| Formula | Symmetry | Case | Functional | Remark | Migration barrier (along a) [eV] | Activation energy of diffusion, formation plus migration (along a, stoichiometric crystal at 300 °C) [eV] | Migration barrier counted from the lowest metastable state on its path (along a) [eV] | Migration barrier (along b) [eV] | Activation energy of diffusion, formation plus migration (along b, stoichiometric crystal at 300 °C) [eV] | Migration barrier counted from the lowest metastable state on its path (along b) [eV] |
|---|---|---|---|---|---|---|---|---|---|---|
| Al2Ti | Cmmm | Ti on Al's site paired with one Al vacancy, with the a axis shorter than b | DFT-PBEsol | the same calculation in r2SCAN missed its lab check on diffusion in compounds | 1.25 | 3.98 | 1.11 | 1.78 | 4.51 | 1.44 |